DFT results

Zr2S3O in No. 26
functional: r2SCAN
remark: doubtful: the cell and its end members may not have kept one structure
alloy formation enthalpy from the Pnma parent compounds ZrO2 and ZrS2: 48.37 meV atom⁻¹